First-principles data

1. the aqueous cleavage of the Ge-H bond of Ge(GeH3)2(SiH3)-H (a cluster model of SiGe) by HF2⁻, 3 further explicit waters, etchant at 1 mol/L, direct path with no adduct: r2SCAN-D4/SMD//B3LYP-D4 (remark: this method missed its lab check; the change with temperature is unreliable; ωB97M-V's barriers for Ge and SiGe are far above those from measured etch rates) log10 of the Eyring rate per bond in s⁻¹ (80 °C, 1 mol/L of etchant) -6.7
2. HF-induced splitting of Si(OSiH3)(OH)F-OSiH3 (SiO2 model cluster) at its Si–O bond with H3O⁺ as co-reactant under aqueous conditions, with 3 extra water molecules treated explicitly, 1 mol L⁻¹ preassembled etchant, via an associative pathway: r2SCAN-D4/SMD//B3LYP-D4 (remark: this method missed its lab check; the change with temperature is unreliable) log10 of the Eyring rate per bond in s⁻¹ (80 °C, 1 mol/L of preassociated etchant) 3.4
3. the aqueous cleavage of the Ge-O bond of GeH2(SiH3)-OH (a cluster model of SiGe) by HF2⁻, 3 further explicit waters, etchant at 1 mol/L, associative path: PBE0-D3(BJ)/SMD//B3LYP-D4 (remark: this method missed its lab check; the change with temperature is unreliable) log10 of the Eyring rate per bond in s⁻¹ (80 °C, 1 mol/L of etchant) 4.0
4. HF-mediated Si–N bond breaking with H3O⁺ participation in the SiF3-N(SiH3)2 cluster model of SiN_x in aqueous media, with 3 extra water molecules treated explicitly, 1 mol L⁻¹ preassembled etchant, via an associative pathway: PBE0-D3(BJ)/SMD//B3LYP-D4 (remark: this method missed its lab check; the change with temperature is unreliable; ωB97M-V's Si-N barriers are far below those from measured etch rates) log10 of the Eyring rate per bond in s⁻¹ (80 °C, 1 mol/L of preassociated etchant) 3.3
5. HF-assisted hydrolysis of the Si–N bond in the silicon nitride cluster model Si(NHSiH3)2(OH)-NHSiH3 in aqueous solution, 3 additional explicit water molecules, 1 M etchant, associative mechanism: LC-ωPBE-D3(BJ)/SMD//B3LYP-D4 (remark: this method missed its lab check; the change with temperature is unreliable; ωB97M-V's Si-N barriers are far below those from measured etch rates) log10 of the Eyring rate per bond in s⁻¹ (80 °C, 1 mol/L of etchant) 1.5
6. aqueous In-N scission with OH⁻ as the etching species (In(OH)2(H2O)-NHIn(OH)2(H2O) cluster for InN), with 3 extra water molecules treated explicitly, 1 mol L⁻¹ etchant, via hydrolysis: r2SCAN-D4/SMD//B3LYP-D4 (remark: this method missed its lab check; the change with temperature is unreliable; the metal has fewer neighbors than in many solids, so may react far more easily than its film; the metal may hold too few waters; ωB97M-V's barriers on metals are below measured ones; forms with a further bridge, which can be much lower, were left out) log10 of the Eyring rate per bond in s⁻¹ (80 °C, 1 mol/L of etchant) 4.8
7. reaction of NH2OH, via its O atom, with the HfO2 cluster model Hf(OH)3-OHf(OH)3 that breaks the Hf–O bond in aqueous solution, with 3 extra explicit water molecules and 1 M etchant, route where the new group first attaches to the metal: ωB97M-V/C-PCM//B3LYP-D4 (remark: this method missed its lab check; the change with temperature is unreliable; the metal has fewer neighbors than in many solids, so may react far more easily than its film; the metal may hold too few waters; ωB97M-V's barriers on metals are below measured ones; forms with a further bridge, which can be much lower, were left out) log10 of the Eyring rate per bond in s⁻¹ (80 °C, 1 mol/L of etchant) -1.1
8. aqueous Si-F hydrolysis on post-halogen-etch Si (SiH(SiH3)2-F cluster) with H3O⁺ as the acid, 3 additional explicit water molecules, 1 M etchant, associative mechanism: DLPNO-CCSD(T)/CBS//B3LYP-D4 plus ωB97M-V/SMD solvation (remark: this method missed its lab check; the change with temperature is unreliable; probably too high, as the hydronium must stay beside the bond) log10 of the Eyring rate per bond in s⁻¹ (80 °C, 1 mol/L of etchant) -3.5, log10 of the Eyring rate per bond in s⁻¹ (160 °C, 1 mol/L of etchant) -2.4
9. NH3-assisted hydrolysis of the Si–N bond in the silicon nitride cluster model SiF3-N(SiH3)2 in aqueous solution, 3 additional explicit water molecules, 1 M etchant, associative mechanism: ωB97M-V/C-PCM//B3LYP-D4 (remark: this method missed its lab check; the change with temperature is unreliable; ωB97M-V's Si-N barriers are far below those from measured etch rates) log10 of the Eyring rate per bond in s⁻¹ (80 °C, 1 mol/L of etchant) 4.5
10. acid-hydrolytic rupture of the Si–N linkage of Si(NH2)2F-NHSiH3 (a molecular model of silicon nitride) by H3O⁺ in aqueous media, 3 additional explicit water molecules, 1 M etchant, associative mechanism: DLPNO-CCSD(T)/CBS//B3LYP-D4 plus ωB97M-V/SMD solvation (remark: this method missed its lab check; the change with temperature is unreliable; probably overstates the barrier, as another protonated group would leave first; ωB97M-V's Si-N barriers are far below those from measured etch rates) log10 of the Eyring rate per bond in s⁻¹ (80 °C, 1 mol/L of etchant) 6.1, log10 of the Eyring rate per bond in s⁻¹ (160 °C, 1 mol/L of etchant) 7.0
11. Si(OH)3–OSiH3 + H2O (aqueous Si–O cleavage assisted by HF, SiO2 cluster model), 3 additional explicit water molecules, 1 M etchant, associative mechanism: PBE0-D3(BJ)/SMD//B3LYP-D4 (remark: this method missed its lab check; the change with temperature is unreliable) log10 of the Eyring rate per bond in s⁻¹ (80 °C, 1 mol/L of etchant) -1.5
12. aqueous cleavage of the Si-N bond of Si(OH)2-NH in the ring Si(OH)2NH(SiH2NH)3 (a cluster model of silicon nitride) by water, associative pathway in pure water, 3 extra explicit H2O: ωB97M-V/C-PCM//B3LYP-D4 (remark: this method missed its lab check; the change with temperature is unreliable; a lower path may exist; ωB97M-V's Si-N barriers are far below those from measured etch rates) log10 of the Eyring rate per bond in s⁻¹ (80 °C, in pure water) -2.2, log10 of the Eyring rate per bond in s⁻¹ (160 °C, in pure water) -1.5
13. breaking of the Sn-O bond in a cluster model of SnO2, Sn(OH)3-OSn(OH)3, on reaction with HCl in the aqueous phase, 3 additional explicit water molecules, 1 M preassociated etchant, incoming ligand binds to the metal first: LC-ωPBE-D3(BJ)/SMD//B3LYP-D4 (remark: this method missed its lab check; the change with temperature is unreliable; the metal has fewer neighbors than in many solids, so may react far more easily than its film; the metal may hold too few waters; ωB97M-V's barriers on metals are below measured ones; forms with a further bridge, which can be much lower, were left out) log10 of the Eyring rate per bond in s⁻¹ (80 °C, 1 mol/L of preassociated etchant) 5.6
14. the aqueous oxidation of the Si-Si bond of SiH2F-SiH3 (a cluster model of silicon) by peracetic acid, 3 further explicit waters, etchant at 1 mol/L, multistep oxidation: r2SCAN-D4/SMD//B3LYP-D4 (remark: this method missed its lab check; the change with temperature is unreliable) log10 of the Eyring rate per bond in s⁻¹ (80 °C, 1 mol/L of etchant) 7.2
15. the aqueous cleavage of the Sc-N bond of Sc(OH)2(H2O)-NHSc(OH)2(H2O) (a cluster model of ScN) by HF with H3O⁺, 3 further explicit waters, etchant at 1 mol/L, its parts already together, a path on which the metal first binds the new group: r2SCAN-D4/SMD//B3LYP-D4 (remark: this method missed its lab check; the change with temperature is unreliable; rough, as its top isn't a saddle; the metal has fewer neighbors than in many solids, so may react far more easily than its film; the metal may hold too few waters; ωB97M-V's barriers on metals are below measured ones; forms with a further bridge, which can be much lower, were left out) log10 of the Eyring rate per bond in s⁻¹ (80 °C, 1 mol/L of preassociated etchant) 3.5
16. aqueous reaction of the OH⁻ ion with BF2-OSi(OH)3 (a model cluster for borosilicate glass) that breaks the B–O bond, 3 additional explicit water molecules, 1 M etchant, associative mechanism: LC-ωPBE-D3(BJ)/SMD//B3LYP-D4 (remark: this method missed its lab check; the change with temperature is unreliable; rough, as its top isn't a saddle) log10 of the Eyring rate per bond in s⁻¹ (80 °C, 1 mol/L of etchant) -1.3